Relaxed structures from a DFT study of the etch step (*Ge)(*GeH)2GeF + H2O(g) → (*GeH)2GeF(OH) + *GeH (H2O breaking the Ge-Ge back bond) on Ge(110), with one H on each top Ge atom

They can include metastable forms, forms that only their symmetry keeps from distorting, and reference structures, such as a clean host or a free molecule. Many lattices were held, and may come from another functional. Learned potentials proposed many of the starting structures, and made any amorphous part.

A slab (1 F, 60 Ge, 25 H and 1 O atoms), relaxed in r2SCAN+rVV10 with the first 24 atoms held:
87
Lattice="11.9997 0 0 0 11.3135 0 0 0 27.5" pbc="T T F"
H 2 0.518 6
H 6 0.518 6
H 10 0.518 6
H 0 3.724 6
H 4 3.724 6
H 8 3.724 6
H 2 6.175 6
H 6 6.175 6
H 10 6.175 6
H 0 9.381 6
H 4 9.381 6
H 8 9.381 6
Ge 2 1.414 7.253
Ge 6 1.414 7.253
Ge 10 1.414 7.253
Ge 0 2.828 7.253
Ge 4 2.828 7.253
Ge 8 2.828 7.253
Ge 2 7.071 7.253
Ge 6 7.071 7.253
Ge 10 7.071 7.253
Ge 0 8.485 7.253
Ge 4 8.485 7.253
Ge 8 8.485 7.253
Ge 2.001 0.001 9.239
Ge 9.999 0.001 9.239
Ge 0 4.244 9.235
Ge 4.001 4.245 9.237
Ge 7.998 4.245 9.237
Ge 1.999 5.656 9.237
Ge 6 5.658 9.242
Ge 10 5.655 9.237
Ge 0 9.901 9.239
Ge 3.999 9.898 9.235
Ge 8.001 9.899 9.235
Ge 6 11.31 9.233
Ge 2.001 1.416 11.235
Ge 6 1.416 11.223
Ge 10 1.417 11.235
Ge 0.001 2.832 11.231
Ge 4.002 2.837 11.24
Ge 7.998 2.837 11.239
Ge 2 7.062 11.236
Ge 5.999 7.06 11.248
Ge 10.001 7.062 11.234
Ge 0.001 8.481 11.232
Ge 4 8.479 11.226
Ge 8 8.477 11.224
Ge 0.002 4.234 13.234
Ge 4.011 4.249 13.245
Ge 7.991 4.254 13.241
Ge 1.999 5.654 13.24
Ge 10.005 5.652 13.235
Ge 0 9.892 13.231
Ge 3.989 9.879 13.228
Ge 8.009 9.884 13.219
Ge 2.001 11.309 13.225
Ge 5.998 11.279 13.194
Ge 10 11.309 13.225
Ge 5.999 5.692 13.285
Ge 6.004 1.456 15.122
Ge 1.991 1.405 15.217
Ge 10.011 1.409 15.214
Ge 0.003 2.807 15.214
Ge 3.976 2.807 15.226
Ge 8.027 2.813 15.221
Ge 2.005 7.084 15.215
Ge 10.004 7.082 15.207
Ge 0.003 8.465 15.211
Ge 3.983 8.495 15.233
Ge 8.021 8.489 15.215
Ge 6 7.138 15.277
H 3.896 9.444 16.444
H 8.113 9.445 16.425
H 1.991 0.503 16.475
H 10.005 0.509 16.473
H -0.001 3.704 16.476
H 4.01 3.695 16.492
H 7.994 3.699 16.489
H 1.993 6.172 16.466
H 6.006 6.221 16.521
H 9.999 6.178 16.465
H 11.997 9.374 16.466
F 6.018 0.365 16.553
H 5.94 10.067 17.607
O 5.935 9.208 18.055
H 6.737 9.211 18.586

A slab (1 F, 60 Ge, 25 H and 1 O atoms), relaxed in r2SCAN+rVV10 with the first 24 atoms held:
87
Lattice="11.9997 0 0 0 11.3135 0 0 0 27.5" pbc="T T F"
H 2 0.518 6
H 6 0.518 6
H 10 0.518 6
H 0 3.724 6
H 4 3.724 6
H 8 3.724 6
H 2 6.175 6
H 6 6.175 6
H 10 6.175 6
H 0 9.381 6
H 4 9.381 6
H 8 9.381 6
Ge 2 1.414 7.253
Ge 6 1.414 7.253
Ge 10 1.414 7.253
Ge 0 2.828 7.253
Ge 4 2.828 7.253
Ge 8 2.828 7.253
Ge 2 7.071 7.253
Ge 6 7.071 7.253
Ge 10 7.071 7.253
Ge 0 8.485 7.253
Ge 4 8.485 7.253
Ge 8 8.485 7.253
Ge 2.002 0.003 9.239
Ge 9.999 0.002 9.238
Ge 3.998 4.244 9.238
Ge 7.995 4.242 9.239
Ge 11.996 4.244 9.235
Ge 1.997 5.656 9.237
Ge 5.997 5.656 9.242
Ge 9.997 5.655 9.237
Ge 0.001 9.903 9.237
Ge 3.999 9.898 9.235
Ge 8.002 9.9 9.234
Ge 6.001 11.31 9.233
Ge 2.001 1.419 11.234
Ge 5.999 1.413 11.226
Ge 9.997 1.415 11.235
Ge 4.004 2.836 11.241
Ge 7.995 2.834 11.241
Ge 11.997 2.829 11.229
Ge 1.998 7.064 11.233
Ge 6 7.062 11.245
Ge 9.999 7.064 11.233
Ge -0.001 8.485 11.231
Ge 4 8.48 11.227
Ge 7.999 8.481 11.225
Ge 7.989 4.25 13.245
Ge 11.998 4.235 13.23
Ge 4.013 4.254 13.242
Ge 1.997 5.651 13.232
Ge 10.001 5.654 13.234
Ge -0.001 9.893 13.233
Ge 3.989 9.885 13.227
Ge 8.011 9.88 13.227
Ge 1.999 11.311 13.225
Ge 6.001 11.279 13.202
Ge 9.999 11.31 13.228
Ge 6.002 5.694 13.282
Ge 6.001 1.46 15.127
Ge 1.993 1.412 15.212
Ge 10.011 1.409 15.218
Ge 0.002 2.809 15.211
Ge 3.978 2.815 15.224
Ge 8.026 2.813 15.231
Ge 1.998 7.078 15.206
Ge 9.995 7.078 15.212
Ge 3.976 8.489 15.223
Ge 8.019 8.492 15.23
Ge 11.996 8.461 15.209
Ge 5.999 7.138 15.276
H 3.888 9.432 16.442
H 8.11 9.441 16.442
H 1.991 0.509 16.471
H 10.016 0.506 16.476
H 0.003 3.71 16.47
H 4.012 3.7 16.494
H 7.991 3.701 16.498
H 2.003 6.178 16.467
H 5.995 6.21 16.513
H 10.006 6.168 16.465
H 0.002 9.367 16.466
F 5.994 0.372 16.562
H 6.098 10.081 17.61
O 6.118 9.218 18.049
H 5.381 9.248 18.667

A slab (1 F, 60 Ge, 25 H and 1 O atoms), relaxed in r2SCAN+rVV10 with the first 24 atoms held:
87
Lattice="11.9997 0 0 0 11.3135 0 0 0 27.5" pbc="T T F"
H 2 0.518 6
H 6 0.518 6
H 10 0.518 6
H 0 3.724 6
H 4 3.724 6
H 8 3.724 6
H 2 6.175 6
H 6 6.175 6
H 10 6.175 6
H 0 9.381 6
H 4 9.381 6
H 8 9.381 6
Ge 2 1.414 7.253
Ge 6 1.414 7.253
Ge 10 1.414 7.253
Ge 0 2.828 7.253
Ge 4 2.828 7.253
Ge 8 2.828 7.253
Ge 2 7.071 7.253
Ge 6 7.071 7.253
Ge 10 7.071 7.253
Ge 0 8.485 7.253
Ge 4 8.485 7.253
Ge 8 8.485 7.253
Ge 2.001 0.002 9.239
Ge 9.997 0.002 9.239
Ge 3.999 4.245 9.237
Ge 7.997 4.244 9.238
Ge 11.997 4.245 9.233
Ge 1.997 5.656 9.235
Ge 5.998 5.657 9.243
Ge 9.998 5.655 9.237
Ge 3.998 9.899 9.236
Ge 7.999 9.899 9.235
Ge 11.999 9.904 9.236
Ge 5.999 11.31 9.232
Ge 2.002 1.417 11.233
Ge 5.998 1.415 11.224
Ge 9.997 1.417 11.234
Ge -0.001 2.829 11.227
Ge 4.002 2.837 11.24
Ge 7.995 2.836 11.24
Ge 1.999 7.064 11.231
Ge 5.999 7.061 11.249
Ge 10.001 7.064 11.232
Ge 0 8.485 11.229
Ge 3.999 8.48 11.226
Ge 8 8.48 11.226
Ge 0.002 4.234 13.228
Ge 4.009 4.252 13.245
Ge 7.99 4.253 13.241
Ge 1.996 5.655 13.232
Ge 10.004 5.652 13.231
Ge 0 9.892 13.232
Ge 3.987 9.88 13.229
Ge 8.01 9.885 13.225
Ge 2 11.312 13.225
Ge 5.997 11.278 13.197
Ge 10.001 11.311 13.226
Ge 5.999 5.692 13.285
Ge 5.999 1.461 15.119
Ge 1.988 1.409 15.216
Ge 10.009 1.411 15.217
Ge -0.001 2.809 15.21
Ge 3.974 2.811 15.227
Ge 8.023 2.814 15.223
Ge 2.002 7.077 15.21
Ge 10.003 7.077 15.207
Ge 0.003 8.461 15.209
Ge 3.979 8.491 15.232
Ge 8.024 8.489 15.221
Ge 6.001 7.136 15.281
H 3.888 9.437 16.446
H 8.121 9.434 16.438
H 1.979 0.505 16.473
H 10.009 0.508 16.475
H -0.001 3.711 16.469
H 4.009 3.698 16.495
H 7.987 3.699 16.493
H 1.991 6.164 16.461
H 6.004 6.21 16.517
H 10.002 6.173 16.465
H 0 9.368 16.465
F 6.01 0.372 16.554
H 5.932 10.085 17.567
O 5.914 9.233 18.028
H 6.615 9.302 18.682

A slab (1 F, 60 Ge, 25 H and 1 O atoms), relaxed in r2SCAN+rVV10 with the first 24 atoms held:
87
Lattice="11.9997 0 0 0 11.3135 0 0 0 27.5" pbc="T T F"
H 2 0.518 6
H 6 0.518 6
H 10 0.518 6
H 0 3.724 6
H 4 3.724 6
H 8 3.724 6
H 2 6.175 6
H 6 6.175 6
H 10 6.175 6
H 0 9.381 6
H 4 9.381 6
H 8 9.381 6
Ge 2 1.414 7.253
Ge 6 1.414 7.253
Ge 10 1.414 7.253
Ge 0 2.828 7.253
Ge 4 2.828 7.253
Ge 8 2.828 7.253
Ge 2 7.071 7.253
Ge 6 7.071 7.253
Ge 10 7.071 7.253
Ge 0 8.485 7.253
Ge 4 8.485 7.253
Ge 8 8.485 7.253
Ge 1.999 0.003 9.239
Ge 10.001 0.002 9.239
Ge 3.997 4.245 9.242
Ge 8.001 4.243 9.244
Ge 11.998 4.241 9.238
Ge 1.995 5.657 9.239
Ge 6 5.653 9.236
Ge 10.002 5.657 9.239
Ge 0.001 9.901 9.237
Ge 3.996 9.899 9.235
Ge 8.005 9.898 9.236
Ge 6.001 11.304 9.222
Ge 2.002 1.414 11.236
Ge 6.003 1.418 11.197
Ge 10.002 1.413 11.236
Ge 0.002 2.834 11.24
Ge 4.001 2.829 11.242
Ge 8.004 2.829 11.245
Ge 1.993 7.062 11.239
Ge 6 7.062 11.232
Ge 10.012 7.063 11.238
Ge 0.002 8.495 11.239
Ge 3.996 8.473 11.224
Ge 8.006 8.471 11.223
Ge 6 11.245 13.121
Ge 2.013 0.003 13.234
Ge 9.989 0.004 13.234
Ge 4.012 4.235 13.248
Ge 7.994 4.239 13.249
Ge 2.005 5.653 13.243
Ge 6.001 5.662 13.238
Ge 10.004 5.653 13.241
Ge 0.001 9.912 13.24
Ge 3.988 9.871 13.227
Ge 8.014 9.871 13.224
Ge 0.004 4.228 13.254
H 6.004 0.87 14.356
Ge 2.023 1.398 15.232
Ge 9.984 1.403 15.231
Ge 0.005 2.772 15.221
Ge 1.996 7.089 15.222
Ge 5.999 7.076 15.225
Ge 10.011 7.09 15.22
Ge 0.004 8.483 15.213
Ge 4.003 8.468 15.225
Ge 7.999 8.461 15.216
Ge 3.864 2.99 15.351
Ge 8.143 2.997 15.353
Ge 6.004 2.286 16.344
H 6.18 11.278 16.347
H 3.395 4.063 16.368
H 8.609 4.068 16.375
H 2.015 0.483 16.478
H 9.985 0.487 16.478
H 0.003 3.675 16.479
H 1.98 6.201 16.488
H 6.002 6.158 16.471
H 10.025 6.203 16.486
H 0.004 9.385 16.472
H 4.015 9.399 16.462
H 7.987 9.396 16.454
O 6.005 0.635 17.017
F 5.989 3.179 17.852

A slab (1 F, 60 Ge, 25 H and 1 O atoms), relaxed in r2SCAN+rVV10 with the first 24 atoms held:
87
Lattice="11.9997 0 0 0 11.3135 0 0 0 27.5" pbc="T T F"
H 2 0.518 6
H 6 0.518 6
H 10 0.518 6
H 0 3.724 6
H 4 3.724 6
H 8 3.724 6
H 2 6.175 6
H 6 6.175 6
H 10 6.175 6
H 0 9.381 6
H 4 9.381 6
H 8 9.381 6
Ge 2 1.414 7.253
Ge 6 1.414 7.253
Ge 10 1.414 7.253
Ge 0 2.828 7.253
Ge 4 2.828 7.253
Ge 8 2.828 7.253
Ge 2 7.071 7.253
Ge 6 7.071 7.253
Ge 10 7.071 7.253
Ge 0 8.485 7.253
Ge 4 8.485 7.253
Ge 8 8.485 7.253
Ge 2.002 0.001 9.24
Ge 10.003 0.002 9.239
Ge 3.996 4.243 9.243
Ge 7.999 4.243 9.243
Ge 11.998 4.244 9.237
Ge 1.997 5.659 9.239
Ge 5.997 5.655 9.238
Ge 9.999 5.658 9.239
Ge 0.002 9.901 9.237
Ge 3.997 9.894 9.241
Ge 8.007 9.897 9.237
Ge 6.001 11.3 9.215
Ge 2.003 1.413 11.238
Ge 6.002 1.406 11.188
Ge 10.004 1.414 11.236
Ge 0.004 2.833 11.239
Ge 4.006 2.824 11.24
Ge 7.999 2.824 11.24
Ge 1.994 7.065 11.24
Ge 5.999 7.066 11.234
Ge 10.002 7.065 11.24
Ge 3.996 8.481 11.241
Ge 8.002 8.483 11.235
Ge 11.998 8.493 11.238
Ge 6.001 11.263 13.131
Ge 2.01 0.002 13.236
Ge 9.99 0.002 13.233
Ge 0.002 4.231 13.247
Ge 4.014 4.236 13.243
Ge 7.988 4.233 13.244
Ge 2.004 5.65 13.239
Ge 9.998 5.649 13.239
Ge 6.002 5.667 13.241
Ge 0 9.908 13.239
Ge 3.994 9.884 13.246
Ge 8.007 9.883 13.243
H 6.001 0.945 14.312
Ge 2.01 1.405 15.229
Ge 9.986 1.404 15.228
Ge 11.998 2.784 15.218
Ge 2.003 7.086 15.215
Ge 6.004 7.085 15.227
Ge 10.005 7.086 15.214
Ge 0.004 8.473 15.207
Ge 4.004 8.473 15.236
Ge 8.003 8.472 15.233
Ge 3.864 2.981 15.34
Ge 8.132 2.981 15.343
Ge 5.997 2.184 16.267
H 3.445 4.046 16.388
H 8.552 4.045 16.391
H 2.004 0.497 16.482
H 9.991 0.495 16.48
H 11.998 3.686 16.477
H 1.979 6.195 16.48
H 6.003 6.16 16.47
H 10.026 6.194 16.479
H 0.004 9.373 16.468
H 3.995 9.383 16.485
H 8.011 9.384 16.481
O 5.997 0.441 16.695
H 5.985 0.375 17.659
F 5.997 2.876 17.898
